First-principles data

- corundum (Al2O3), diffusion of interstitial Ta, path: the lowest for long-range travel along one line, charge +2: DFT (r2SCAN) (remark: a rival form or path lies close; the supercell may bias an open shell's anisotropy; not checked against measurements) biaxial strain sensitivity of the activation energy for migration, (001) plane, tension positive -13 meV/%, minimum strain derivative of the migration barrier over orientations, uniaxial stress along [100] (tensile strain positive) -35 meV/%, upper limit over orientations of the slope of hopping barrier versus tensile strain, uniaxial loading along [100] 15 meV/%